DFT results

Compound	System	Theory	Remark	Result
bare MgO(100)	C atom (bonded to 3 H and Al; one of 2 alike) of intact adsorbed AlMe3, coverage 0.71 per nm²	r2SCAN+rVV10	-	shortest C–H bond length 1.09 Å; longest C-H bond distance 1.10 Å; interatomic distance between bonded C and Al atoms 1.99 Å; Δz above the uppermost heavy atom of the adsorbate-free surface 2.8 Å
α-cristobalite SiO2(101) with 4.9 single silanols per nm²	C atom (in C6H17N2OZr; bonded to 3 H and N; C-N 1.44 Å) of the adsorbed product of the step O-Zr(NEtMe)3* + H2O → O-Zr(NEtMe)2(OH)* + HNEtMe (earlier: Zr(NEtMe)4 binds at O-H and loses NEtMe as HNEtMe), coverage 0.61 per nm²	r2SCAN+rVV10	the product may have lower forms	shortest C–H bond length 1.09 Å; longest C-H bond distance 1.10 Å; Δz above the uppermost heavy atom of the adsorbate-free surface 3.9 Å
Si3N4(0001) (β phase, NH2: 6.0 nm⁻², NH: 6.0 nm⁻²)	C atom (in C6H18N3Sn; bonded to 3 H and N; one of 6 alike) of the adsorbed product of the step N-H* + Sn(NMe2)4 → N-Sn(NMe2)3* + HNMe2, coverage 0.67 per nm²	r2SCAN+rVV10	the product may have lower forms	shortest C–H bond length 1.09 Å; longest C-H bond distance 1.10 Å; interatomic distance between bonded C and N atoms 1.45 Å; Δz above the uppermost heavy atom of the adsorbate-free surface 3.2 Å
clean Mo(110)	C atom (bonded to 3 H and In, and to Mo of the surface) of intact adsorbed InMe3, coverage 0.89 per nm²	r2SCAN+rVV10	partly dissociated, with a bond stretched by over 18%; at best metastable, as a reacted form is lower	shortest C–H bond length 1.09 Å; longest C-H bond distance 1.14 Å; interatomic distance between bonded C and In atoms 2.58 Å; distance from adsorbate C to the bonded surface Mo atom 2.21 Å; Δz above the uppermost heavy atom of the adsorbate-free surface 2.4 Å
clean Ru(0001)	C atom (bonded to 3 H and C; C-C 1.52 Å; one of 2 alike) of intact adsorbed AlEt3, coverage 0.99 per nm²	r2SCAN+rVV10	partly dissociated, with a bond stretched by over 18%	shortest C–H bond length 1.09 Å; longest C-H bond distance 1.11 Å; Δz above the uppermost heavy atom of the adsorbate-free surface 2.9 Å
bare RuAl(110)	C atom (in C2H5N; bonded to 3 H and N) of reacted Ta(NMe2)5 (split into C8H24N4Ta (on Al and Ru), C2H5N (on Al and Ru) and H (on Ru)), coverage 1.00 per nm²	r2SCAN+rVV10	other products may be lower	shortest C–H bond length 1.09 Å; longest C-H bond distance 1.12 Å; interatomic distance between bonded C and N atoms 1.46 Å; Δz above the uppermost heavy atom of the adsorbate-free surface 2.5 Å
bare TiN(100)	C atom (bonded to 3 H and N; one of 3 alike) of intact adsorbed NMe3, coverage 0.86 per nm²	r2SCAN+rVV10	-	shortest C–H bond length 1.09 Å; longest C-H bond distance 1.10 Å; interatomic distance between bonded C and N atoms 1.47 Å; Δz above the uppermost heavy atom of the adsorbate-free surface 2.9 Å
clean α-Al2O3(0001) slab	C atom (bonded to 2 H, N and C; one of 4 alike) of intact adsorbed Hf(NEtMe)4, coverage 0.73 per nm²	r2SCAN+rVV10	-	shortest C–H bond length 1.09 Å; longest C-H bond distance 1.10 Å; interatomic distance between bonded C and N atoms 1.49 Å; C-C bond distance 1.53 Å; Δz above the uppermost heavy atom of the adsorbate-free surface 2.9 Å
(111) surface of iridium with 25% of its fcc hollows occupied by oxygen in a 2×2 superstructure	C atom (bonded to 3 H and Si; C-Si 1.90 Å) of intact adsorbed SiMe4, coverage 0.98 per nm²	r2SCAN+rVV10	-	shortest C–H bond length 1.09 Å; longest C-H bond distance 1.13 Å; Δz above the uppermost heavy atom of the adsorbate-free surface 1.4 Å
clean Rh(111)	C atom (bonded to 3 H and O) of intact adsorbed MeOH, coverage 1.01 per nm²	r2SCAN+rVV10	-	shortest C–H bond length 1.09 Å; longest C-H bond distance 1.10 Å; interatomic distance between bonded C and O atoms 1.44 Å; Δz above the uppermost heavy atom of the adsorbate-free surface 3.0 Å
am-HfO2 with a surface OH concentration of 6.7 per nm²	C atom (bonded to 3 H and C) of intact adsorbed acetic acid, coverage 0.84 per nm²	r2SCAN+rVV10	one small patch, and a learned potential made the glass	shortest C–H bond length 1.09 Å; longest C-H bond distance 1.10 Å; C-C bond distance 1.49 Å; Δz above the uppermost heavy atom of the adsorbate-free surface 0.0 Å
bare non-crystalline InGaZnO4	C atom (bonded to 3 H and N; one of 8 alike) of intact adsorbed Ti(NMe2)4, coverage 0.86 per nm²	r2SCAN+rVV10	one small patch, and a learned potential made the glass; at best metastable, as a reacted form is lower	shortest C–H bond length 1.09 Å; longest C-H bond distance 1.10 Å; interatomic distance between bonded C and N atoms 1.47 Å; Δz above the uppermost heavy atom of the adsorbate-free surface 0.4 Å
hydroxylated monoclinic ZrO2(-111) surface (4.5 bridging OH/nm²)	C atom (in C9H17N2Zr; bonded to 3 H and N; one of 4 alike) of the adsorbed product of the step O-H* + ZrCp(NMe2)3 → O-Zr(C5H5)(NMe2)2* + HNMe2, coverage 0.75 per nm²	r2SCAN+rVV10	the product may have lower forms	shortest C–H bond length 1.09 Å; longest C-H bond distance 1.10 Å; interatomic distance between bonded C and N atoms 1.46 Å; Δz above the uppermost heavy atom of the adsorbate-free surface 1.6 Å
gaseous tricarbonyl(1,3-cyclohexadiene)ruthenium (Ru(chd)(CO)3)	C atom (bonded to 2 H and 2 C; one of 2 alike), isolated molecule	r2SCAN+rVV10	-	shortest C–H bond length 1.09 Å; longest C-H bond distance 1.10 Å; min. C-C bond distance 1.51 Å; max. C-C bond distance 1.54 Å